Simulation summary

At the PBE0 level, Rb$_{2}$PdSeS (C2/m) shows a VRH shear modulus G of 15.25 GPa, a Young's modulus E in the Hill approximation of 39.31 GPa, a max. Γ phonon freq. (computed cell) of 297.4 cm-1, a mixing energy relative to Rb$_{2}$PdS$_{2}$ and Rb$_{2}$PdSe$_{2}$ in the Immm structure of 6.348 meV atom⁻¹, a Poisson's ratio (Hill) of 0.289 and a longitudinal wave speed c$_{L}$ in a polycrystal of 3.351 km/s. According to HSE, In5PAs2Sb2 (C2/m) has a formation energy per atom of 0.0 eV/atom. According to OFR2, TiNbAl (P6$_{3}$/mmc) has a formation energy per atom of -0.4 eV/atom. According to LDA, Cs$_{2}$Li$_{4}$Br$_{3}$Cl$_{3}$ (I222) has a mixing energy relative to CsLi$_{2}$Br$_{3}$ and CsLi$_{2}$Cl$_{3}$ in the P$\bar{4}$m2 structure of 4.116 meV atom⁻¹.